[TASK on r²SCAN geometries] Se-doped In₂O₃ (Ia-3, 4.8×10²⁰ cm⁻³, 1.04% of O sites substituted), periodic array of neutral dopants, at the undoped r2SCAN lattice, no spin-orbit coupling (remark: not checked against measurements): calculated mean position of the second-lowest impurity band in the band gap with respect to the valence band top = 0.46 eV, calculated bottom of impurity band 2 in the band gap, counted from lowest, above the valence-band edge = 0.45 eV, calculated top of the next-to-lowest impurity band within the gap, referenced to the VBM = 0.47 eV, occupation fraction of the 2nd-lowest gap-state impurity band = 100 %, share on Se of the second-lowest impurity band in the gap = 26 %, share on Se's neighbours of the second-lowest impurity band in the gap = 9 %
[LAK on r²SCAN geometries] GaN (P63mc) with Bi on 6.25% of the N sites (2.7×10²¹ cm⁻³), periodic array of neutral dopants, at the undoped r2SCAN lattice, no spin-orbit coupling (remark: not checked against measurements; the doped cell is a semimetal): calculated mean position of the second-lowest impurity band in the band gap with respect to the valence band top = 1.44 eV, calculated bottom of impurity band 2 in the band gap, counted from lowest, above the valence-band edge = 1.10 eV, calculated top of the next-to-lowest impurity band within the gap, referenced to the VBM = 2.79 eV, occupation fraction of the 2nd-lowest gap-state impurity band = 100 %, share on Bi of the second-lowest impurity band in the gap = 35 %, share on Bi's neighbours of the second-lowest impurity band in the gap = 22 %